Formula & Method & Remark & Reaction energy with each species adsorbed separately [eV] \\
\hline
the reaction cyclo[CH(SiCl2)CHCHCHCH]* → cyclo[CH(SiCl)CHCHCHCH]* + Cl* on Si-terminated Mo5Si3(110) & r2SCAN+rVV10//rev-vdW-DF2 & not checked against measurements & -0.40 \\
the reaction SiCl3CH2CHCH2* → SiCl2CH2CHCH2* + Cl* on Co/Si-terminated CoSi2(110) & r2SCAN+rVV10//rev-vdW-DF2 & not checked against measurements & -1.07 \\